diamond cubic Si (Fd-3m), interstitial H next to interstitial O, charge -1, Cs symmetry, local vibrational mode: the 5th highest of 5, mostly of atoms other than the defect's H and O / r²SCAN / change in harmonic vibrational frequency upon ¹⁸O labeling of the ¹⁶O atom of the defect: -1.2 1/cm
monoclinic hafnium(IV) oxide, Si–N defect pair (Si_Hf–N_O), charge -1, at a 4-fold site of O, C1 symmetry, local vibrational mode: the highest of 2, mainly a stretch of O-Si / r²SCAN (remark: its lab check passed, but had no case like this) / harmonic vibrational frequency shift on substituting ³⁰Si for the defect's ²⁸Si: -7.5 1/cm
4H-carborundum (P63mc), Mg substitutional on Si, 4H polytype, charge -2, C3v symmetry, local vibrational mode: the 3rd highest of 4, mostly of atoms other than the defect's Mg, degenerate, in a phonon gap / r²SCAN (remark: its lab check passed, but had no case like this) / harmonic wavenumber shift Δν̃ of the ²⁶Mg-labelled defect relative to the ²⁴Mg defect: -2.2 1/cm